Simulation summary

- tetragonal SnPd2U2 (P4/mbm), (100) slab, 3.7 Å thick film: PBEsol D(E) averaged from about 0.2 eV below to about 0.2 eV above E_F 2.515 states/eV per atom, spin polarisation near the Fermi level 52.59 %, max. atomic spin moment m_s 2.195 μ_B
- orthorhombic CaBa5 (Amm2), (010) slab, 4.3 Å thick film: PBEsol (remark: doubtful: the cells may differ in a second way, such as a distortion that only some of them made, so their differences needn't come from the stated change) D(E) averaged from about 0.2 eV below to about 0.2 eV above E_F 2.081 states/eV per atom